DFT results

MgCuO2 in P4mm
functional: rev-vdW-DF2
atomic volume: 10 Å³/atom

rhombohedral Mg<sub>2</sub>Cd<sub>4</sub>ZnSe<sub>7</sub> in R3m, rhombohedral, +3% axial strain along [0001] at fixed cross-section
functional: DFT (PBEsol)
average distance from each atom to its closest neighbor: 2.595 Å
minimum first-shell distance around Zn: 2.474 Å
distance from Zn to its farthest first-shell neighbor: 2.552 Å